First-principles data

[optB88-vdW//rev-vdW-DF2] AlI3(ads) → AlI2(ads) + I(ads) on Al-terminated Ni2Al3(10-11) (remark: the same calculation in rev-vdW-DF2 missed its lab check; it probably has a faster way to split): activation barrier from the adsorbed reactant = 0.26 eV, energy of the transition state relative to the gas-phase reactant = -2.76 eV
[PBEsol ΔSCF on r2SCAN+rVV10 geometries] adsorbate-free Ni (111) facet, Ti atom (in C6H18N3Ti; bonded to 3 N, and to 2 Ni of the surface) of the adsorbed product of the step Ti(NMe2)4 → Ti(NMe2)3* + NMe2*, coverage = 1.20/nm2 (remark: not checked against measurements; the product may have lower forms; less sure for a transition metal in a compound): core-level Ti 2p3/2 binding-energy shift (relative to Ti bonded to 4 N in gaseous Ti(NMe2)4, after adding the adsorbate-free surface's work function) = -0.13 eV
[DD-RSH-CAM] stibnite Sb2S3, Rh substitutional on Sb (RhSb), 4c Wyckoff site, 5 S neighbors, mean distance 2.70 Å (remark: this charge state isn't settled): distance from the Rh atom to its nearest neighbour, S (charge +2) = 2.23 Å, displacement of the Rh atom from the lattice site (charge +2) = 0.45 Å, distance from the Rh atom to its nearest neighbour, S (charge 0) = 2.23 Å, displacement of the Rh atom from the lattice site (charge 0) = 0.34 Å, distance from the Rh atom to its nearest neighbour, S (charge -2) = 2.32 Å, displacement of the Rh atom from the lattice site (charge -2) = 0.38 Å
[r2SCAN+rVV10] (100)-cut slab of B1-MgO (Fm-3m) with 7 cationic layers and vacuum on both sides, 3×3 cell with bare faces: 1 Sr substituted for Mg, 79 Å² cell, dopant layer = outermost cation layer (remark: not checked against measurements): solution energy (taking up rock-salt SrO and giving off rock-salt MgO) = 0.161 eV per Sr, change on doping in the vacuum-level step (face near the dopants minus far face) = -1.05 eV
[r2SCAN-D4/SMD//B3LYP-D4] H3PO4-induced splitting of the Si–N bond in a water-solvated silicon nitride cluster (SiF3-N(SiH3)2), with 1 more explicit water and 1 M etchant, adduct-forming associative path (remark: this method missed its lab check; ωB97M-V's Si-N barriers are far below those from measured etch rates): Gibbs energy barrier at 25 °C (largest rise from the reactants or any minimum reached first) = 32.2 kJ/mol, log10 of the Eyring rate per bond in s⁻¹ (25 °C, 1 mol/L of etchant) = 7.2
[r2SCAN ΔSCF on HSE06 geometries] Al2O3/cation-terminated In0.5Ga0.5As(001), O atom (bonded to 1 Ga at 1.83 Å, 1 Al at 1.86 Å and 1 In at 2.24 Å; 1.8 Å from the defect's centre; 0.4 Å into the amorphous Al2O3 from the interface) at a Ga dangling bond (backed by two As and one O) (charge +1; 0.8 Å into the In0.5Ga0.5As from the interface) in a stack (remark: atoms' shifts narrowly missed their lab check; one small model of the interface; the alloy is an ordered stand-in): core-level O 1s binding-energy shift (relative to the same atom without the defect) = 0.57 eV
[r2SCAN meta-GGA] a-InGaO (In:Ga = 3:1), H atom (of a hydroxyl; nearest O at 1.013 and 1.56 Å; its O has In at 2.25 Å (which has 5 O), In at 2.28 Å (6 O), In at 2.36 Å (7 O)) at interstitial H (charge -1; as a hydroxyl; nearest metals In at 2.5 Å, In at 2.5 Å, In at 2.6 Å, In at 2.8 Å and In at 3.2 Å) (remark: such values missed their lab check, which had only other elements; a learned potential made the glass; metals trap two of the electrons, and in HSE06 such forms are almost never as stable as charge +1; includes a lasting rearrangement of the glass): quadrupole coupling C_Q of ²H = 0.161 MHz, field-gradient asymmetry η = 0.08
[DFT-LDA] rock-salt MgO with 2 B for Mg and 1 Mg vacancy in 16 formula units, lowest arrangement found, stress-free, space group Fmm2, pseudocubic axes a ≤ b ≤ c (remark: not checked against measurements): lattice constant a = 4.090 Å, lattice constant b = 4.090 Å, lattice constant c = 4.295 Å, volume per formula unit = 17.96 Å³, largest deviation of a cell angle from 90° = 1.7 degrees